According to r2SCAN with HSE06 band edges, hydrogen in an interstitial position in monoclinic bismuth gallium iridium sulfide (BiGaIr2S6) in No. 11 (Δμ at the growth limit of lowest defect ΔH_f) has a formation energy with Fermi level at valence band top (charge +1) of 0.71 eV and a formation energy with Fermi level at valence band top (charge -1) of 2.74 eV.

According to r2SCAN+rVV10 with HSE06 band edges, a silver antisite on the potassium site in rhombohedral potassium silver arsenide (K3Ag3As2) in No. 166 (6c site (0, 0, 0.41), most favorable growth conditions for this defect) has a formation energy with Fermi level at valence band top (charge 0) of 0.95 eV, a formation energy with Fermi level at valence band top (charge -1) of 2.56 eV and a formation energy with Fermi level at valence band top (charge -2) of 4.41 eV.

According to r2SCAN with HSE06 band edges, a chlorine-on-oxygen substitution in scheelite HfGeO4 (Δμ at the growth limit of lowest defect ΔH_f) has a formation energy with Fermi level at valence band top (charge +1) of -0.59 eV, a formation energy with Fermi level at valence band top (charge 0) of 4.63 eV and a formation energy with Fermi level at valence band top (charge -1) of 8.91 eV.

At the r2SCAN+rVV10 with HSE06 band edges level, a missing cadmium atom in monoclinic Cu2CdSnTeSe3 in No. 8 (Δμ at the growth limit of lowest defect ΔH_f) (remark: further charges may be stable) shows a formation energy with Fermi level at valence band top (charge -2) of 1.65 eV.

At the r2SCAN with HSE06 band edges level, a missing chlorine atom in alpha-CuAlCl4 (Δμ at the growth limit of lowest defect ΔH_f) shows a formation energy with Fermi level at valence band top (charge +1) of 0.64 eV, a formation energy with Fermi level at valence band top (charge 0) of 2.62 eV and a formation energy with Fermi level at valence band top (charge -1) of 4.64 eV.

At the r2SCAN+rVV10 with HSE06 band edges level, a sulfur-on-chlorine substitution in SiS2-type BeCl2 (Δμ at the growth limit of lowest defect ΔH_f) shows a formation energy with Fermi level at valence band top (charge +1) of 0.12 eV, a formation energy with Fermi level at valence band top (charge 0) of 1.49 eV and a formation energy with Fermi level at valence band top (charge -1) of 5.05 eV.

At the r2SCAN with HSE06 band edges level, a magnesium-on-thulium substitution in monoclinic RbTmP4O12 in No. 14 (Δμ at the growth limit of lowest defect ΔH_f) (remark: further charges may be stable) shows a formation energy with Fermi level at valence band top (charge +1) of 2.66 eV, a formation energy with Fermi level at valence band top (charge 0) of 1.94 eV and a formation energy with Fermi level at valence band top (charge -1) of 4.00 eV.

At the r2SCAN with HSE06 band edges level, a fluorine-on-oxygen substitution in hexagonal Sr3Ta6Si4O26 in No. 189 (3f site at (0.78, 0, 0), at the chemical potential limit giving the lowest defect formation energy) (remark: further charges may be stable) shows a formation energy with Fermi level at valence band top (charge +1) of -4.03 eV and a formation energy with Fermi level at valence band top (charge 0) of 0.61 eV.

According to r2SCAN with HSE06 band edges, a tin-on-germanium substitution in cubic ordered Ge0.125Si0.875 in No. 215 (Δμ at the growth limit of lowest defect ΔH_f) has a formation energy with Fermi level at valence band top (charge 0) of 0.59 eV.

According to r2SCAN+rVV10 with HSE06 band edges, a missing silver atom in tetragonal cesium silver oxide (CsAgO) in No. 139 (Δμ at the growth limit of lowest defect ΔH_f) has a formation energy with Fermi level at valence band top (charge +1) of 0.88 eV, a formation energy with Fermi level at valence band top (charge 0) of 1.29 eV and a formation energy with Fermi level at valence band top (charge -1) of 2.46 eV.

According to r2SCAN with HSE06 band edges, a cobalt-on-silicon substitution in moissanite-6H (SiC) (growth environment in which the defect forms most readily, lattice site 2b (1/3, 2/3, 0.17)) has a formation energy with Fermi level at valence band top (charge +1) of 2.43 eV, a formation energy with Fermi level at valence band top (charge 0) of 3.77 eV, a formation energy with Fermi level at valence band top (charge -1) of 5.58 eV and a formation energy with Fermi level at valence band top (charge -2) of 7.86 eV.

According to r2SCAN with HSE06 band edges, an oxygen-on-nitrogen substitution in monoclinic ordered In0.25Ga0.75N in No. 8 (2a site (0.43, 0, 0.74), in equilibrium with the host's decomposition products) has a formation energy with Fermi level at valence band top (charge +1) of -1.42 eV and a formation energy with Fermi level at valence band top (charge 0) of 0.74 eV.